methylated amorphous SiO2 (a model of SiOCH), with 2.8 Si-CH3 and 1.4 OH per nm², reaction O-H* + HfCp(NMe2)3 → O-Hf(C5H5)(NMe2)2* + HNMe2 (HfCp(NMe2)3 = (cyclopentadienyl)tris(dimethylamido)hafnium), 1.45 nm² cell | rev-vdW-DF2//r²SCAN+rVV10 (remark: r2SCAN+rVV10 missed its lab check on barriers; one patch of a glass that a learned potential made; the slab may have a lower form) | activation energy from the adsorbed state 0.12 eV | ΔE_TS (vs. separated reactants) -0.80 eV
Si(001)-(2×1):Cl surface, apart from the reacting sites, reaction H2Se(g) → SeH* + H* (dissociative adsorption) at the two atoms of one dimer (bare Si and bare Si), surface cell area 2.36 nm² | HSE06-D3(BJ)//r²SCAN+rVV10 (remark: r2SCAN+rVV10 missed its lab check on barriers) | activation barrier relative to the adsorbed state 0.18 eV | relative energy of the transition state (zero = separated reactants) -1.19 eV | activation energy of the reverse reaction 1.79 eV
β-Si3N4(0001) with 6.0 NH2 and 6.0 NH per nm², reaction N-H* + N-SiH2I* → (N)2SiH2* + HI (later ligand exchange; following N-H* + SiH2I2 → N-SiH2I* + HI; the grafted Si is bonded to one NH of the surface), 1.50 nm² cell | ωB97M-V//r²SCAN+rVV10 with a CCSD(T) cluster correction (remark: r2SCAN+rVV10 missed its lab check on barriers) | activation barrier 0.75 eV | reverse barrier from the adsorbed products 0.72 eV | energetic span δE, max(E_j − E_i) with state j after state i, desorption included 0.93 eV
clean Ge-terminated Si(001)-(2×1) (three Ge layers), reaction Si2H6(g) → SiH3* + SiH3* (dissociative adsorption; the two halves go to the two atoms of one dimer) at whichever two nearby dimer atoms give the lowest path (bare Ge and bare Ge), surface cell area 2.36 nm² | RPBE//r²SCAN+rVV10 (remark: r2SCAN+rVV10 missed its lab check on barriers) | activation barrier relative to the adsorbed state 1.01 eV | relative energy of the transition state (zero = separated reactants) 1.24 eV | activation energy of the reverse reaction 2.20 eV | energetic span δE, max(E_j − E_i) with state j after state i 1.24 eV